DFT results

GAM gives Al4PAs2Sb (P-42m) (remark: without LO-TO splitting) a maximum zone-center phonon frequency (no LO-TO splitting) of 383 cm⁻¹.
DFT-PBEsol predicts that GdGaAl3 (#107) (remark: without LO-TO splitting) has a maximum zone-center phonon frequency (no LO-TO splitting) of 372 cm⁻¹.
PET-MAD-S 1.6 (machine-learned potential) gives YZn3Al4 (#123) (remark: without LO-TO splitting) a maximum zone-center phonon frequency (no LO-TO splitting) of 316 cm⁻¹.
DFT-HSE06 predicts that ZrNi5 (#65) (with the lattice vectors of TiNi5) (remark: without LO-TO splitting) has a maximum zone-center phonon frequency (no LO-TO splitting) of 300 cm⁻¹.